Simulation summary

With r²SCAN+rVV10 with HSE06 band edges, we obtain for F-43m AlP(110) on Fd-3m Si(110) (remark: this method missed its lab check) a conduction offset (film less substrate) of 0.01 eV.
With r²SCAN+rVV10 with dielectric-dependent hybrid r²SCAN band edges, we obtain for AlSb(100) deposited on cubic CdSe(100), fit 3 (remark: this method missed its lab check) a conduction offset (film less substrate) of 0.94 eV.
With r²SCAN+rVV10 with dielectric-dependent hybrid r²SCAN band edges, we obtain for GaSb(110) deposited on AlSb(110) (remark: this method missed its lab check) a conduction offset (film less substrate) of -0.57 eV. In experiments on the interface of GaSb with AlSb, the conduction band offset is 0.487 eV (AlSb's edge is the higher, 300 K).
With hybrid DFT (HSE06), we obtain for Ge(110) deposited on InP(110) (remark: this method missed its lab check) a conduction offset (film less substrate) of 0.16 eV. Measurements on the interface of Ge with InP find a conduction band offset of 0.04 eV (Ge's edge is the higher, (110) face, amorphous Ge on InP(110), photoemission).